DFT results

HSE03 run on Nb4CrN5 (I4/mmm) (remark: not the ground state) finished: calculated E_gap = 0.00 eV